Computed values

Formula; Case; Theory; Bond length from Ga to HS [Å]; Shortest Ga–O(water) distance [Å]; Length of the longest gallium–water bond [Å]
aqueous [Ga(HS)(H2O)5]²⁺; "octahedral, singlet; ligand, in any protonation state: sulfide"; B3LYP-D4/C-PCM with no outer waters; 2.277; 2.052; 2.064